According to transition-state theory on rev-vdW-DF2//r2SCAN+rVV10, the reaction Ru(dmbd)(CO)3 → C9H9O3Ru* + H* (by C-H scission; Ru(dmbd)(CO)3 = tricarbonyl(2,3-dimethylbutadiene)ruthenium) on a-WO3 with 4.1 OH/nm² (W native oxide model) (surface cell area 1.46 nm², p = 10 Pa) (remark: this method missed its lab check on sticking probabilities; one patch of a glass that a learned potential made; the product can fall back, so it assumes a further step that takes 1 s; with estimated vibrations) has a log10 of the net rate per site in s⁻¹, ignoring competing reactions (150 °C) of -26.4, a log10 of the net rate per site in s⁻¹, ignoring competing reactions (250 °C) of -24.2, a log10 of the net rate per site in s⁻¹, ignoring competing reactions (350 °C) of -22.8 and a log10 of the net rate per site in s⁻¹, ignoring competing reactions (450 °C) of -21.7.
According to r2SCAN+rVV10, Hf(OMe)4 adsorbed on Si(100)-(2×1), with one Cl on each dimer atom (non-dissociative adsorption, θ = 0.85 nm⁻²) (remark: at best metastable, as a reacted form is lower in r2SCAN+rVV10) has a shortest nonbonded distance from adsorbate Hf to surface Cl of 4.03 Å and a largest change in Hf-O bond length on adsorption of 0.018 Å.